With r²SCAN, we obtain for an O atom (bonded to 1 In, 1 Ga and 1 Zn; to 1 In, 1 Ga and 2 Zn without the defect; 2.79 Å from the defect) at an O vacancy holding one H (charge -1; as H on metal; the missing O was bonded to 2 In and 1 Ga; nearest metals In at 1.4 Å, In at 2.1 Å, Ga at 2.7 Å, Ga at 3.2 Å and Zn at 3.2 Å) in low-density non-crystalline InGaZnO4 (mass density 5.53 g/cm³) (remark: such values missed their lab check; a learned potential made the glass; it may ionize in a larger cell; metals trap two of the electrons, and in HSE06 such forms are almost never as stable as charge +1) a C_Q(¹⁷O) of 5.11 MHz and an asymmetry parameter of the nuclear quadrupole interaction of 0.22.